Calculated properties

CuAlSeTe (Cc, monoclinic) was studied in HSE06, where its calculated band-gap energy equals 2.18 eV. Within r2SCAN, a (1 0 0)-oriented surface of Zn3SSeTe (Imm2, orthorhombic) (slab thickness = 8.1 Å) is found to have a valence band maximum below the vacuum level of 5.54 eV.